Formula, System, Theory, Remark, Net Al growth per cycle (400 °C) [atoms/nm²], Net Ru growth per cycle (400 °C) [atoms/nm²]
"thermal ALD of RuAl on Al-terminated RuAl(100) using RuH2(PF3)4, Al(CH3)3 and H2 in sequence", "doses: 10 Pa for 2 s then 100 Pa for 10 s then 100 Pa for 10 s, with 5 s purges", a mean-field microkinetic model on rev-vdW-DF2 (worse than guessing on published processes), "this model missed its lab check; growth from the precursor alone may be false; the cycles deposit an excess of the co-reactant's metal, with solid AlP favoured; the co-reactant alone keeps depositing its own metal", 3.5, 0.025